First-principles data

With HSE, we obtain for cubic intermetallic HfNi4Li (space group #216) a lowest optical-branch frequency at the BZ center (negative for an imaginary mode) of 119.0 1/cm. Calculations on orthorhombic intermetallic FeCoNi (space group #62) with PET-OMat-S (machine-learned potential) yield a lowest optical-branch frequency at the BZ center (negative for an imaginary mode) of 121.7 1/cm. Calculations on monoclinic TlAsP2S6 (space group #4) with PET-MAD-S 1.6 (machine-learned potential) yield a lowest optical-branch frequency at the BZ center (negative for an imaginary mode) of 27.23 1/cm. With PET-OMAD-S (machine-learned potential), we obtain for Au4Ga3P3 (space group P3m1) a lowest optical-branch frequency at the BZ center (negative for an imaginary mode) of -33.65 1/cm. Calculations on orthorhombic intermetallic CaPdSn4 (space group #63) with PET-OMat-S (machine-learned potential) yield a lowest optical-branch frequency at the BZ center (negative for an imaginary mode) of 26.81 1/cm. Calculations on monoclinic C6H6N2OTe2 (space group #4) with rVV10 yield a lowest optical-branch frequency at the BZ center (negative for an imaginary mode) of 34.49 1/cm. Calculations on trigonal calcium lead sulfide (CaPb2S3) (space group #164) with HISS yield a lowest optical-branch frequency at the BZ center (negative for an imaginary mode) of 42.36 1/cm. With PET-OMAD-S (machine-learned potential), we obtain for monoclinic intermetallic V2W2Mo3 (space group #12) a lowest optical-branch frequency at the BZ center (negative for an imaginary mode) of 148.5 1/cm. Calculations on tetragonal cesium magnesium tin selenide (Cs2MgSnSe4) (space group #121) with PET-MAD-S 1.6 (machine-learned potential) yield a lowest optical-branch frequency at the BZ center (negative for an imaginary mode) of 44.74 1/cm. With SevenNet-0 (machine-learned potential), we obtain for tetragonal yttrium nickel aluminum germanide (Y2Ni4AlGe3) (space group #115) a lowest optical-branch frequency at the BZ center (negative for an imaginary mode) of 63.71 1/cm. Calculations on monoclinic strontium lanthanum indium telluride (Sr2LaInTe4) (space group #10) with GGA-PBEsol yield a lowest optical-branch frequency at the BZ center (negative for an imaginary mode) of 39.04 1/cm. With PET-OMAD-S (machine-learned potential), we obtain for tetragonal Ti4Pd4Cu4Ga2AlIn (space group #121) a lowest optical-branch frequency at the BZ center (negative for an imaginary mode) of 52.71 1/cm.